Calculated properties

With r2SCAN, we obtain for Zr6SnBi2 (P-62m, no. 189) a mean atoms-in-molecules (AIM) charge on Zr of 0.92 e, a mean atoms-in-molecules (AIM) charge on Sn of -2.03 e and a mean atoms-in-molecules (AIM) charge on Bi of -1.75 e. Calculations on V4OF11 (P1, no. 1) with r2SCAN+U shifted to the HSE06 gap yield a calculated blueshift of the absorption onset from the bandgap of 0.42 eV, a photon energy hν at the 10 per micron onset of direct absorption of 3.21 eV, a direct optical absorption coefficient α at λ = 589 nm of 0.00 per μm and a maximum theoretical PV efficiency for a 0.5-micrometer-thick absorber (direct absorption only) of 7.0 %. With r2SCAN, we obtain for Rh3PdB2 (Pm, no. 6) an intraband plasma frequency of 3.98 eV, a vF,rms of 3.14 ×10⁵ m/s, a product of resistivity and mean free path of 11.6 ×10⁻¹⁶ Ω m², a lowest Drude plasma frequency of 3.47 eV, a plasma frequency along the direction where it is highest of 4.78 eV and a resistivity–mean free path product along the best axis of 9.20 ×10⁻¹⁶ Ω m². With r2SCAN, we obtain for ScRhP (Pnma, no. 62) an average QTAIM atomic volume of Sc of 10.2 Å3, an average QTAIM atomic volume of Rh of 17.7 Å3 and an average QTAIM atomic volume of P of 17.3 Å3.